Calculated properties

Within r2SCAN+U, NiTa2O6 (P42/mnm, No. 136) is found to have a formation enthalpy of -2.79 eV/atom.
Within r2SCAN+rVV10 with HSE06 band edges, Sn_{In} in Na3Tm2InSe6 (C2/m, No. 12) is found to have a photoluminescence linewidth at 300 K for recombination of a valence-band hole with the defect in charge state 0 of 0.34 eV.
The (20-1) surface plane of Y2O2(SO4) (C2/c, No. 15) (2 O termination above O, from the bulk band edges) was studied in HSE06, where its ionization potential (IP) equals 7.83 eV.
S_{i} in ZnAl2S4 (Fd-3m, No. 227) was studied in r2SCAN with HSE06 band edges, where its (3+/2+) level relative to the valence band maximum equals 0.01 eV, its (3+/2+) level's depth below the conduction band minimum equals 3.42 eV, its (2+/1+) level relative to the valence band maximum equals 0.21 eV, its (2+/1+) level's depth below the conduction band minimum equals 3.22 eV, its (1+/0) level relative to the valence band maximum equals 0.99 eV and its (1+/0) level's depth below the conduction band minimum equals 2.44 eV.
The (001) surface of LaBiOS2 (P4/nmm) (ending in S over Bi, from the bulk band edges) was studied in r2SCAN+rVV10, where its CBM depth below vacuum equals 4.27 eV.
orthorhombic Al2Mo3O12 (100) (O termination above O and MoO) was studied in r2SCAN, where its surface energy equals 0.41 J/m².
Within r2SCAN+rVV10, Ba4In2Te2S5 (101) (P4/mbm, No. 127) (Ba termination above Te, from the bulk band edges) is found to have a CBM depth below vacuum of 1.87 eV.
Within r2SCAN, a random alloy of Zn0.109Cd0.891S (F-43m) is found to have a formation enthalpy of -0.82 eV/atom.
ThGeO4 (110) (I41/amd, No. 141) (2 O termination above ThGe) was studied in r2SCAN, where its offset of occupied surface levels above the VB edge equals 0.43 eV and its directionally averaged tensile surface stress equals 1.8 N/m.
Sn_{Bi} in orthorhombic SrBi2Nb2O9 was studied in HSE06, where its (1+/1-) level relative to the valence band maximum equals 2.46 eV and its (1+/1-) level's depth below the conduction band minimum equals 1.17 eV.
V_{Zn} in Sr2ZnN2 (I4/mmm, No. 139) (in the growth that favours it most) was studied in r2SCAN with HSE06 band edges, where its E_form at the VBM (q = +4) equals -0.45 eV, its E_form at the VBM (q = +3) equals -0.72 eV, its E_form at the VBM (q = +2) equals -0.48 eV, its E_form at the VBM (q = +1) equals 0.43 eV, its E_form at the VBM (q = -1) equals 4.01 eV and its E_form at the VBM (q = -2) equals 5.16 eV.
Within HSE06, Ce on Zn's site in Zn3WN4 (Pmn21) (site 2a at 0 0.17 0) is found to have a (2+/1+) level relative to the valence band maximum of 1.06 eV, a (2+/1+) level's depth below the conduction band minimum of 2.79 eV, a (1+/0) level relative to the valence band maximum of 3.37 eV, a (1+/0) level's depth below the conduction band minimum of 0.47 eV, a (0/1-) level relative to the valence band maximum of 3.73 eV and a (0/1-) level's depth below the conduction band minimum of 0.12 eV.